DFT results

crystal, symmetry, method, incompressibility [GPa]
NaBaLaCl6, P3, DFT (PBEsol), 36
Au3Rh, Pm-3m, DFT (PBEsol), 197